Calculations on an O vacancy near the interface of amorphous SiO2 on amorphous InGaZnO4 (model 2) (3.2 Å into the amorphous InGaZnO4 from interface 1) with r²SCAN (remark: one site in one model; one charge is only metastable; the defect moves or rebonds away from this site; a lower state of another sort isn't counted; an unsure charge correction; a lower structure may be missing; the same calculation in HSE06 missed its lab check) yield an ε(+2/+1) − E_VBM, a-InGaZnO4 of 2.85 eV.